According to r²SCAN-D4//ωB97X-D3(BJ), gaseous Ge(OEt)4 (name: tetraethoxygermane) (remark: not checked against measurements) has a vertical ionization energy of 8.91 eV and an adiabatic ionisation potential (AIP) of 8.76 eV. At the r²SCAN-D4//ωB97X-D3(BJ) level, gaseous MoMeF2 (name: difluoro(methyl)molybdenum) (remark: not checked against measurements) shows a vertical ionization energy of 8.62 eV, an adiabatic ionisation potential (AIP) of 8.30 eV, a vertical electron affinity of 0.60 eV, an electron affinity E(optimized neutral) − E(optimized anion) of 0.98 eV and a negative-ion vertical detachment energy of 1.82 eV.